r²SCAN gives Sc₂ZrN₃ (I4/mmm, tetragonal) a magnetic moment of 0.00 μB/atom.

r²SCAN predicts that LiSiBO₄ (I4̄, tetragonal) has a magnetic moment of 0.00 μB/atom.

r2SCAN+rVV10 predicts that CsSc₆Te₆Se₃ (P3̄1m, trigonal) has a magnetic moment of 0.00 μB/atom.

r²SCAN gives ReIr2 (Cmcm) a magnetic moment of 0.00 μB/atom.

HSE06 predicts that Mg₄InSbTe₄ (Cm, monoclinic) has a magnetic moment of 0.00 μB/atom.

r²SCAN predicts that Ni₅Si₃ (C2/c, monoclinic) has a magnetic moment of 0.00 μB/atom.

r²SCAN predicts that Zn₂Ti₃O₈ (P6₃mc, hexagonal) has a magnetic moment of 0.00 μB/atom.

r²SCAN gives SmYGe₂ (Cmcm, orthorhombic) (remark: 4f moments left out; the magnetic order is undecided) a magnetic moment of 0.04 μB/atom.

HSE06 gives Ga₂Si₂O₅ (Fm3̄m, cubic) a magnetic moment of 0.00 μB/atom.

r2SCAN+rVV10 gives Ba₃InS₄Cl (I4/mcm, tetragonal) a magnetic moment of 0.00 μB/atom.

r²SCAN predicts that Ca8Mn15CoP16 (P1) has a magnetic moment of 0.05 μB/atom.

HSE06 predicts that BaWO₄-II has a magnetic moment of 0.00 μB/atom.

HSE06 gives LiY₇Cu₁₆O₃₂ (P1, triclinic) (remark: the magnetic order is undecided) a magnetic moment of 0.00 μB/atom.

r2SCAN+rVV10 predicts that GaSbO₄ (P2₁/c, monoclinic) has a magnetic moment of 0.00 μB/atom.

r²SCAN predicts that Ni₂Cu₄Ag₄Al₅ (I4/mmm, tetragonal) has a magnetic moment of 0.00 μB/atom.

vdW-DF-cx gives K₂Na₄Sr₁₂O₁₅ (P3̄m1, trigonal) a magnetic moment of 0.00 μB/atom.

PBEsol gives Pr₃Si₂ (R3̄, rhombohedral) (remark: 4f moments left out) a magnetic moment of 0.00 μB/atom.

r2SCAN+U gives V₃(PO₄)₂ (Pca2₁, orthorhombic) (remark: the magnetic order is undecided) a magnetic moment of 0.23 μB/atom.

r2SCAN+rVV10 predicts that NiTiF₈ (Pmmn, orthorhombic) has a magnetic moment of 0.00 μB/atom.

r²SCAN gives CeAl₂N₃ (Cmc2₁, orthorhombic) (remark: the magnetic order is undecided) a magnetic moment of 0.00 μB/atom.

r2SCAN+D4 gives Si₈Sb₃As₈ (P3̄, trigonal) a magnetic moment of 0.00 μB/atom.

r²SCAN gives LiTi₁₆Ta₅C₁₄O₉ (P1, triclinic) a magnetic moment of 0.00 μB/atom.

r2SCAN+rVV10 gives Cs₁₂Ag₅BiCuV₅Te₂₄ (P1, triclinic) a magnetic moment of 0.00 μB/atom.

r²SCAN gives K₃Sc₈S₁₂ (P2/m, monoclinic) a magnetic moment of 0.00 μB/atom.

PBEsol gives Hf₃NbC₄ (P6₃/mmc, hexagonal) a magnetic moment of 0.00 μB/atom.

r2SCAN+U+rVV10 predicts that Cu₂AuO₄ (C2/c, monoclinic) has a magnetic moment of 0.00 μB/atom.

r²SCAN predicts that TlZnO(AsO₄) (Pnnm, orthorhombic) has a magnetic moment of 0.00 μB/atom.

r2SCAN+rVV10 gives YAl₃N₄ (Cm, monoclinic) a magnetic moment of 0.00 μB/atom.

r2SCAN+rVV10 predicts that Sr2Ca4Zn2As2Se5 (R-3m) has a magnetic moment of 0.00 μB/atom.

r²SCAN predicts that CaEu4C3P2 (Pnma) has a magnetic moment of 2.80 μB/atom.

r²SCAN gives LaAu3O6 (C2/c) a magnetic moment of 0.00 μB/atom.

r²SCAN gives Sc₄Ti₂₀N₁₃ (C2/m, monoclinic) a magnetic moment of 0.00 μB/atom.